Q: What does r²SCAN give for an O atom (bonded to 2 In and 1 Ga; 2.65 Å from the defect) at interstitial H (charge -1; as a hydroxyl; nearest metals Zn at 2.4 Å, Ga at 2.4 Å, Ga at 2.5 Å, In at 2.7 Å and Zn at 2.7 Å) in amorphous InGaZnO$_{4}$ cooled from the melt at 270 K/ps (remark: such values missed their lab check; a learned potential made the glass; the structure isn't a minimum in HSE06; it may ionize in a larger cell; metals trap two of the electrons, and in HSE06 such forms are almost never as stable as charge +1)?
A: The C_Q(¹⁷O) is 3.90 MHz and the EFG asymmetry parameter η is 0.35.

Q: What does r2SCAN ΔSCF on r2SCAN+rVV10 geometries give for a surface Mo atom (bonded to 10 Mo, and to O of the adsorbate; level with the adsorbate-free surface's top heavy atom; one of 3 alike) beside intact adsorbed HCOOH on Mo(110) (clean surface) (coverage = 0.89/nm2)?
A: The Mo 3d5/2 core-electron binding energy (CEBE) from E$_{F}$ on a scale anchored to one measured line is 227.85 eV, the molybdenum 3d5/2 core-electron binding energy shift (ΔCEBE) from the same level in the substrate is -0.04 eV, the ΔBE_initial(Mo 3d5/2) vs. substrate peak is 0.12 eV and the relaxation contribution to the Mo 3d5/2 chemical shift with respect to the substrate peak is -0.16 eV.

Task: estimate the r²SCAN result for an In atom (neighbours O at 2.15, 2.15, 2.19, 2.23, 2.25 and 2.27 Å; nearest metal Zn at 3.03 Å; 4.32 Å from the defect) at an O vacancy (charge +1; the missing O was bonded to 1 In, 1 Ga and 1 Zn; nearest metals In at 1.5 Å, Zn at 2.1 Å, Zn at 2.8 Å, Ga at 3.2 Å and Ga at 3.4 Å) in a-In–Ga–Zn–O with cation ratio In:Ga:Zn = 4:2:3 (remark: a learned potential made the glass; this form is never the stable one in HSE06).
Answer: s-orbital spin population in the atom's PAW sphere 0.002 electrons, on-site p spin magnetisation within the PAW radius 0.000 electrons and d component of the site-projected spin magnetisation (PAW sphere) 0.001 electrons

Q: What does r2SCAN + a Boltzmann size-effect model give for MAX-phase AlNTi$_{2}$ ((11-20) surface orientation, [1-100] transport direction, no grain boundaries, purely diffuse surface scattering) (remark: not checked against measurements; its bulk resistivity comes from a calculation that missed its lab check)?
A: The 295 K resistivity of a square nanowire, 5 nm × 5 nm cross-section is 36.6 uOhm cm, the 295 K resistivity of a square nanowire, 10 nm × 10 nm cross-section is 26.1 uOhm cm and the 295 K resistivity of a square nanowire, 20 nm × 20 nm cross-section is 20.7 uOhm cm.

Task: estimate the r2SCAN on r2SCAN+rVV10 geometries result for reacted Zr(NMe2)4 (turned into C8H26N4Zr (with H2 from the slab, on O)) on am-SiO$_{2}$ with a surface OH concentration of 4.1 per nm² (coverage = 0.69/nm2) (remark: one small patch, and a learned potential made the glass; the surface is metastable, as it has a lower form; other products may be lower).
Answer: ΔVL on adsorption with respect to the adsorbate-free substrate -1.02 eV

Task: estimate the TASK result for V_N defect in the interface region of Al$_{2}$O$_{3}$ on GaN(0001) (in GaN, 0.9 Å from interface 2 (GaN (000-1), N face, against Al$_{2}$O$_{3}$), 1 Al + 3 Ga neighbours) (remark: one site in one model; a metastable level in HSE06; not converged with the cell's size; the same calculation in HSE06 missed its lab check).
Answer: (+3/+2) charge transition level above the VBM of GaN 0.35 eV

Q: What does PBE0-D3(BJ)/SMD//B3LYP-D4 with no outer waters give for the aqueous equilibrium [Sb(OH)4]⁻ + H4SiO4 ⇌ [Sb(H2SiO4)(OH)2(H2O)]⁻ + H2O (ligand, in any protonation state: silicate) (remark: not checked against measurements, and ωB97M-V/SMD's mean absolute error on binding constants is 8.1 log units)?
A: The log K value for the reaction at 25 °C is 3.4.

Q: What does ωB97M(2)//PBE0-D3(BJ) give for the gas-phase reaction Sb(SH)3 → Sb(SH)2 + SH (remark: not checked against measurements)?
A: The bond-breaking enthalpy at 298 K is 251.9 kJ mol⁻¹.

Task: estimate the CCSD(T)//ωB97X-D3(BJ) result for gaseous PBr (name: phosphorus monobromide) (remark: not checked against measurements).
Answer: ionization energy without geometry relaxation 9.06 eV, AIE 8.97 eV, vertical electron affinity 1.12 eV, adiabatic electron affinity 1.27 eV and vertical detachment energy of the anion 1.36 eV

Q: What does PBEsol on rescaled r2SCAN geometries give for a free-standing 0.45 nm diameter [110] nanowire of cubic Ir [Fm-3m] (3 atoms per period) (remark: this method missed its lab check on elements' work functions; the relaxation wasn't fully converged)?
A: The WF is 5.21 eV.

Task: estimate the PBEsol on HSE06 geometries result for N$_{\mathrm{Si}}$-Ge$_{\mathrm{Si}}$ in Si (charge 0, spin 1/2, about C3v symmetry, nucleus: Si with 4 Si at 2.35 to 2.36 Å, 7.6 Å from the atom with the most spin, mean of 3 alike) (remark: sensitive to the k-mesh).
Answer: Voronoi atomic spin population ρ 0.009 electrons

Q: What does harmonic transition-state theory on optB88-vdW//rev-vdW-DF2 give for the IrF$_{5}$* → IrF$_{4}$* + F* step on the Si-terminated IrSi(011) slab (axes b < a < c) (remark: the same calculation in rev-vdW-DF2 missed its lab check on barriers)?
A: The log10 of the forward rate constant in s⁻¹ at 200 °C is 11.3, the log10 of the forward rate constant in s⁻¹ at 300 °C is 11.6, the log10 of the forward rate constant in s⁻¹ at 400 °C is 11.8 and the lg(k$_{rev}$/s⁻¹) at 300 °C, site-normalised, unit coverages is -5.8.

Task: estimate the r²SCAN result for Rh$_{\mathrm{Si}}$ in β-N$_{4}$Si$_{3}$ (spin magnetic moments of 3 and 2 μB in charge states -2 and -3, respectively, metastable in charge state -3) (remark: a lower electronic state was found; one charge is never the lowest (negative U); such energies were too low in their lab check).
Answer: vertical absorption energy for exciting an electron from the defect at charge -3 to the conduction band 2.44 eV, E$_{em}$ for hole capture at q = -3 (vertical, if radiative) 2.55 eV and vertical optical ionization energy, hole to the valence band, initial charge state -2 4.95 eV

Task: estimate the optB88-vdW//rev-vdW-DF2 result for MoOBr_ad on the Si termination of tetragonal MoSi$_{2}$(112) already bearing O adatoms at an areal density of 12.1 nm⁻² (slab area 1.24 × 10⁻¹⁴ cm² per cell) (remark: the same calculation in rev-vdW-DF2 missed its lab check on clean surfaces; the surface itself rearranges; the layer rearranges into a higher form than its reference, and a lower one may exist; the layer has a lower arrangement that the search missed; may include a further rebuilding of the surface).
Answer: ΔE$_{ads}$ (negative for stable adsorption) -3.75 eV and coverage-induced change in adsorption energy from the clean surface (positive if weaker) 1.92 eV

Q: What does r2SCAN with HSE06 band edges give for Bi$_{\mathrm{Zn}}$ in ordered inverse spinel O$_{4}$SnZn$_{2}$ [P4$_{1}$22] (4c site, 4 O neighbors, mean distance 1.99 Å, chemical potentials giving the lowest formation energy: Δμ(Bi) = 0 eV, Δμ(Zn) = -1.03 eV (elemental references)) (remark: not checked against measurements)?
A: The defect formation energy at the valence band maximum (q = +2) is -2.36 eV, the defect formation energy at the valence band maximum (q = +1) is -1.54 eV and the formation energy (E$_{F}$ = E$_{g}$/2) is 0.10 eV.

Q: What does optB86b-vdW give for a parallel bilayer of CdI2-type ZnCl2 on H-MoTe2 sliding from AbA BcA to AbA CaB stacking (atomic planes listed from the bottom, A/B/C for anions, layers strained to share one in-plane unit cell) (remark: not checked against measurements; sensitive to the choice of valence shells)?
A: The interlayer binding energy (in AbA BcA stacking) is 19.18 meV/Å², the sliding barrier (out of AbA BcA stacking) is 15.86 meV per unit cell, the sliding barrier per area (out of AbA BcA stacking) is 1.473 meV/Å², the energy barrier for sliding out of AbA CaB stacking is 5.48 meV per unit cell and the peak interlayer shear stress (out of AbA BcA stacking) is 314 MPa.

Task: estimate the HSE06 result for Sn$_{\mathrm{Mg}}$ in MgO (ground-state configuration in each charge state) (remark: not checked against measurements).
Answer: triply degenerate eigenvalue of the elastic dipole tensor (q = +2, E$_{F}$ = E$_{v}$, > 0 for dilatation of the crystal) 8.7 eV

Q: What does DD-RSH-CAM give for Er$_{\mathrm{W}}$ in 2H-S$_{2}$W?
A: The Er–S nearest-neighbour bond length for charge -1 is 2.56 Å, the displacement of Er from the lattice site in charge state -1 is 0.02 Å, the Er–S nearest-neighbour bond length for charge -2 is 2.56 Å, the displacement of Er from the lattice site in charge state -2 is 0.01 Å, the Er–S nearest-neighbour bond length for charge -3 is 2.56 Å and the displacement of Er from the lattice site in charge state -3 is 0.01 Å.

Task: estimate the r2SCAN+rVV10 result for a wurtzite Al$_{0.75}$Sc$_{0.25}$N(0001) thin-film capacitor with its top and bottom Ni(111) electrodes shorted together (8-cation-plane alloy film, zigzag-chain minority-cation order, Ni (fcc) strained to match, abrupt contacts, single-domain state, planes indexed from the contact P points away from) (remark: not checked against measurements).
Answer: polar cation–anion offset (out of plane, cation plane no. 7) 0.56 Å and polar cation–anion offset (out of plane, cation plane no. 8) 0.60 Å

Q: What does ωB97M-V//ωB97X-D3(BJ) give for the gas-phase dissociative electron attachment e⁻ + SnCl3(StBu) → SnCl2(StBu)⁻ + Cl (remark: not checked against measurements)?
A: The thermochemical onset at 0 K is 0.05 eV.

Task: estimate the r²SCAN result for V on Nb's site at the coherent twin boundary on (112) in cubic Nb [Im-3m] (after shear displacement parallel to the boundary plane, starting from the ideal structure).
Answer: Bader charge on V at the site closest to the fault plane 0.24 e, distance between vanadium and its closest atom, for V on the site nearest the fault plane 2.77 Å, net atomic charge of V from Bader analysis, far from the fault 0.24 e, V nearest-neighbour distance far from the fault plane 2.827 Å and defect relaxation volume away from the fault, in the bulk-like region -3.4 Å^3

Task: estimate the LDA result for wurtzite Al$_{0.75}$Sc$_{0.25}$N with Zn on 18.8% of the cation sites and compensating vacancies on 6.25% of the N sites (no applied stress, one SQS realization with cell contents Al$_{27}$Sc$_{12}$Zn$_{9}$N$_{45}$) (remark: the same calculation in r2SCAN+rVV10 missed its lab check).
Answer: piezoelectric coupling coefficient k$_{t}$^2 21.6 %

Q: What does r2SCAN+rVV10 give for a 4-layer stack of H-MoTe2 in AbA BcB CaC BcB stacking (registry given bottom first, anions in caps) (remark: not checked against measurements)?
A: The VBM at Γ relative to the vacuum level above is -4.978 eV, the VBM weight on layer 1 from the bottom is 4 %, the VBM weight on layer 2 from the bottom is 31 %, the VBM weight on layer 3 from the bottom is 52 %, the VBM weight on layer 4 from the bottom is 13 % and the CBM energy at 0.60 of the distance from Γ to K, referenced to the top-surface vacuum level is -3.956 eV.

Task: estimate the B3LYP-D4/C-PCM result for the aqueous cleavage of the Si-O bond of Si(OH)3-OSi(OH)3 (a cluster model of SiO2) by HF2⁻ (1 further explicit water, etchant at 1 mol/L, associative path) (remark: this method missed its lab check; with so few waters the separated reactants lie too high, so the etchant seems too reactive).
Answer: ΔG(lower → upper point) at T = 25 °C using the barrier-determining pair from ωB97M-V 59.8 kJ mol⁻¹

Task: estimate the r2SCAN + defect scattering theory result for tetragonal Al$_{3}$Ti [I4/mmm] (Al3Ti-type structure) (remark: not checked against measurements).
Answer: Δρ$_{0}$ per at.% excess Al, Al_Ti antisite-compensated, dilute limit 28.5 uOhm cm and ρ$_{0}$ per at.% excess Ti (dilute limit, Ti_Al antisite, Wyckoff position 2b) 7.25 uOhm cm

Q: What does GGA-PBEsol give for a 3-atom Bi cluster on bare monoclinic HfO2(-111) (lowest form found, unreacted with the surface) (remark: the same calculation in r2SCAN+rVV10 missed its lab check)?
A: The cluster binding energy per atom vs. separated adatoms on the surface (positive = bound) is 1.29 eV, the E_(N−1) + E$_{1}$ − E$_{N}$ (adsorbed clusters and isolated adatom) is 1.85 eV and the cohesive energy per atom of the adsorbed cluster, including its bonding to the surface, vs. free atoms (positive = bound) is 2.34 eV.

Task: estimate the r²SCAN result for 3C-SiC (space group F-43m) doped with 1.5×10²¹ cm⁻³ Sn occupying 3.12% of the C sites (neutral dopants arranged periodically, cell fixed to the undoped r2SCAN cell) (remark: not checked against measurements).
Answer: average linear lattice expansion if the cell were free to relax 1.209 %, Δa/a per unit doping concentration 8.00 Å^3 and calculated band gap change due to dopant-induced lattice strain alone 0.024 eV

Q: What does r2SCAN-D4/SMD//B3LYP-D4 with no outer waters give for the aqueous conversion of [In(C4H5O4)(OH)(H2O)4]⁺ (octahedral, singlet, ligand bound by 1 carboxyl O, protonated at carboxyl O) to [In(C4H4O4)(H2O)5]⁺ (octahedral, singlet, ligand bound by 1 carboxyl O) (balanced by liquid water; ligand, in any protonation state: succinate) (remark: not checked against measurements)?
A: The ΔG° at 25 °C is -2.0 kJ mol⁻¹.

Q: What does ωB97M-V/SMD//B3LYP-D4 give for the aqueous cleavage of the Si-O bond of Si(OH)3-OSi(OH)3 (a cluster model of SiO2) by HF with acetic acid (3 further explicit waters, etchant at 1 mol/L, its parts already together, associative path) (remark: this method missed its lab check)?
A: The in vacuo electronic energy contribution to the free energy of activation at 25 °C is -35.6 kJ mol⁻¹, the continuum solvation component of the Gibbs free energy barrier at 25 °C is 2.3 kJ mol⁻¹, the zero-point vibrational energy (ZPVE) contribution to the Gibbs energy of activation at 25 °C is 15.8 kJ mol⁻¹, the thermal enthalpy contribution to ΔG‡ at 25 °C is -6.5 kJ mol⁻¹ and the −TΔS contribution to ΔG‡ at 25 °C is 72.8 kJ mol⁻¹.

Task: estimate the HSE06 result for Cu$_{\mathrm{Cd}}$ in wurtzite CdSe [P6$_{3}$mc] (Δμ$_{i}$ = 0 for all elements, relative to the elemental phases) (remark: not checked against measurements).
Answer: formation energy (E$_{F}$ = E$_{g}$/2) 1.56 eV, stable charge state q at midgap E$_{F}$ -1 e, defect formation energy at the valence band maximum (q = 0) 1.70 eV and defect formation energy at the valence band maximum (q = -1) 2.35 eV

Q: What does CCSD(T)//ωB97X-D3(BJ) give for the gas-phase dissociative electron attachment e⁻ + SnH3(NMe2) → SnH3⁻ + NMe2 (remark: not checked against measurements)?
A: The thermochemical onset at 0 K is 0.74 eV.

Q: What does harmonic transition-state theory on optB88-vdW//rev-vdW-DF2 give for the breakup of surface-bound SiI$_{3}$OC(CH$_{3}$)(CHC(CH$_{3}$)(O)) into surface-bound acac and SiI$_{3}$ fragments on the PtSi(011) slab terminated by silicon (bulk cell edges b < a < c) (acac: acetylacetonate) (remark: the same calculation in rev-vdW-DF2 missed its lab check on barriers; a lower, chelated state may have been missed; only an estimate, as no saddle converged)?
A: The log10 of the forward rate constant in s⁻¹ at 200 °C is 1.8, the log10 of the forward rate constant in s⁻¹ at 300 °C is 3.9 and the log10 of the forward rate constant in s⁻¹ at 400 °C is 5.4.